DFT results

| formula | system | theory | remark | thermochemical onset at 0 K [eV] |
|---|---|---|---|---|
| gas-phase ion-pair formation e⁻ + TiCl(OMe)2 → TiCl(OMe)⁺ + OCH3⁻ + e⁻ | - | PBE0-D3(BJ)//ωB97X-D3(BJ) | not checked against measurements | 10.19 |
| the gas-phase ion-pair formation e⁻ + AlMe2(hfac) → AlMe2⁺ + hfac⁻ + e⁻ | hfac: hexafluoroacetylacetonato | ωB97M-V//ωB97X-D3(BJ) | not checked against measurements | 8.05 |
| dissociative electron attachment to gas-phase TaF5(THF) yielding F⁻ and TaF4(THF) | thf: tetrahydrofuran | PBE0-D3(BJ)//ωB97X-D3(BJ) | not checked against measurements | 2.98 |
| gas-phase dissociative ionization e⁻ + ZrEtCl3 → ZrCl3 + C2H5⁺ + 2 e⁻ | - | B2GP-PLYP-D3(BJ)//ωB97X-D3(BJ) | not checked against measurements | 10.94 |